Calculated properties

Compound & Symmetry & Case & Method & Remark & top zone-centre optical mode [cm⁻¹] \\
\hline
ScHf4AlN2 & P-6m2 & - & MACE-MPA-0 (machine-learned potential) & without LO-TO splitting & 420 \\
trigonal ordered Mg0.5Zn0.5O & No. 156 & under uniaxial strain of +1.6% in the [0001] direction & DFT-PBE & without LO-TO splitting & 513 \\